crystal  symmetry  system  functional  remark  result
gas-phase dissociation MoCpMe2 → MoCpMe + CH3  -  -  ωB97M-V//ωB97X-D3(BJ)  not checked against measurements; a ground state's spin is unsure  bond dissociation energy at 0 K 2.36 eV
bare W(110)  -  C atom (in C4H10Ga; bonded to 2 H, C and Ga, and to W of the surface) of reacted GaEt3 (split into C4H10Ga (on W) and C2H5 (on W)), coverage 0.88 per nm²  RPBE ΔSCF on r²SCAN+rVV10 geometries  not checked against measurements; other products may be lower  core-level C 1s binding-energy shift (relative to C bonded to 2 H, C and Ga in gaseous GaEt3, after adding the adsorbate-free surface's work function) -1.08 eV
fcc Ir  -  lattice vacancy  RPBE  the same calculation in PBEsol missed its lab check  trace of the relaxation volume tensor -5.4 Å³; strain derivative of the formation energy under tensile biaxial strain in the (111) plane 166 meV/%; dE_f/dε (uniaxial stress ∥ [100], tensile ε > 0) 49 meV/%
cubic Ta  Im3̄m  step running along the [11̄1] direction on the (110) facet, unreconstructed, monatomic step, from vicinal (6 5 1̄), terrace width 14.7 Å  DFT-PBEsol  the same calculation in r2SCAN+rVV10 missed its lab check  step formation energy E_step per unit cell along the step 515 meV; step energy per unit length 181.2 meV/Å
F atom loss from gaseous IrHF₃ to form IrHF₂  -  -  r²SCAN-D4//ωB97X-D3(BJ)  not checked against measurements  bond dissociation energy at 0 K 3.03 eV
the gas-phase dissociation GaCl(OH)2 → Ga(OH)2 + Cl  -  -  r²SCAN-D4//ωB97X-D3(BJ)  not checked against measurements  bond dissociation energy at 0 K 4.20 eV
Al3Ni  Pnma  Ni on Al's site, site of multiplicity 8 and symmetry 1  DFT (r2SCAN)  -  relaxation volume V_rel calculated with a supercell of 128 lattice sites -5.0 Å³; Bader net charge of the nickel atom in the antisite defect -1.07 e
third transition state in the aqueous cleavage of the Si-O bond of Si(OSiH3)(OH)2-OSiH3 (a cluster model of SiO2) by water (helped by acetic acid)  -  3 further explicit waters, etchant at 1 mol/L, associative path; at this point: H transfer  B3LYP-D4/C-PCM  -  Si–O distance to the leaving group 1.852 Å; magnitude of the unstable-mode frequency 542 1/cm
a free-standing (110) film of 12 cation layers cut from polar orthorhombic (Pca21) Hf0.5Zr0.5O2  -  polar axis c, Hf and Zr in alternate planes, bare  r²SCAN+rVV10  not checked against measurements  longitudinal surface stress along the 5.06 Å edge of the surface cell (negative if compressive) -2.56 N/m; surface stress component perpendicular to the 5.06 Å axis (positive in tension) 0.77 N/m; magnitude of the surface stress f_xy (x along the 5.06 Å cell edge) 0.02 N/m
amorphous Hf2Si2O5N2  -  reaction Si-O + HF → Si-F + H-O of one molecule with one Si-O bond, at one 1.59 Å bond picked as typical, with the attacked Si bonded to 2 O and 2 N, and the leaving O to 1 Si and 1 Hf at an angle of 171° to the bond  r²SCAN+rVV10  a learned potential made the glass; other bonds change too  ZPE correction to the energy of the reactant complex (relative to the isolated molecule and pristine glass) 0.07 eV
gaseous Ni(C2H4)(CO)3⁻  -  doublet, in loosely held pieces, anion of: tricarbonyl(ethylene)nickel  ωB97X-D3(BJ)  -  shortest nickel–carbon distance 1.772 Å
alpha-Al2O3  R-3c  interstitial O, charge -1, spin 1/2, about C2 symmetry, nucleus: Al with 6 O at 1.86 to 2.03 Å, 2.48 Å from the atom with the most spin, mean of 2 alike  hybrid DFT (HSE06)  this charge is never the stable one  ²⁷Al nuclear quadrupole coupling constant (NQCC) 5.51 MHz; asymmetry parameter of the electric-field-gradient (EFG) tensor 0.22; local spin population from Voronoi analysis 0.001 electrons; s contribution to the site's PAW-sphere spin magnetisation -0.001 electrons; p-orbital spin population in the atom's PAW sphere -0.001 electrons; integrated d spin density inside the atomic PAW sphere 0.001 electrons
the gas-phase reaction SiMe3(NHSiMe3) + H2O → SiMe2(NHSiMe3)(OH) + CH4  -  -  transition-state theory on PBE0-D3(BJ)  not checked against measurements; the barrier from the reactants' complex may be much higher  common logarithm of the pseudo-unimolecular rate constant in s⁻¹ at 200 °C with the co-reactant at 100 Pa -17.9; common logarithm of the pseudo-unimolecular rate constant in s⁻¹ at 300 °C with the co-reactant at 100 Pa -14.5; common logarithm of the pseudo-unimolecular rate constant in s⁻¹ at 400 °C with the co-reactant at 100 Pa -12.1
OH-terminated amorphous SiO₂ (4.1 OH nm⁻²)  -  reaction RuCpEt(CO)2 → Ru(C5H5)Et(CO)* + CO (RuCpEt(CO)2 = dicarbonyl(cyclopentadienyl)(ethyl)ruthenium), A = 1.45 nm² per cell  rev-vdW-DF2//r²SCAN+rVV10  not checked against measurements; one patch of a glass that a learned potential made; the slab has a lower form  ΔE_r for forming the adsorbed products from the non-interacting reactants 1.24 eV; reaction energy from the separated reactants to the separated products 1.49 eV; ΔE_rxn (separated reactants → separated products, surface annealed) 1.39 eV; desorption energy of the gaseous by-product 0.25 eV
Si₀.₅Ge₀.₅(100)-(2×1) with the dangling bond of each dimer atom saturated by one Cl  -  reaction SiH4 → SiH3* + H* (opening one of the surface's Si-Ge bonds), 1.22 nm² periodic slab, gas held at 10 Pa  transition-state theory on r²SCAN+rVV10  this method missed its lab check on sticking probabilities; one random arrangement of the alloy; the product can fall back, so it assumes a further step that takes 1 s; with estimated vibrations  lg(r_net / s⁻¹) per site, competing pathways excluded, T = 150 °C -20.6; lg(r_net / s⁻¹) per site, competing pathways excluded, T = 250 °C -16.5; lg(r_net / s⁻¹) per site, competing pathways excluded, T = 350 °C -15.4; lg(r_net / s⁻¹) per site, competing pathways excluded, T = 450 °C -14.9
monoclinic HfO₂  P2₁/c  silver interstitial, total spin moment of 1 μB in the +2 charge state and 0 μB in the +1 charge state  DFT (r2SCAN)  one vibration describes it poorly; such values missed their lab check  energy of the effective phonon mode at charge +2, 1D configuration coordinate for the +2/+1 transition 13 meV; Huang–Rhys factor for lattice relaxation after the charge-state change +2 → +1, evaluated in charge state +1 75; energy of the effective phonon mode at charge +1, 1D configuration coordinate for the +2/+1 transition 15 meV; FWHM at 0 K of the luminescence from electron capture by a centre of charge +2 0.40 eV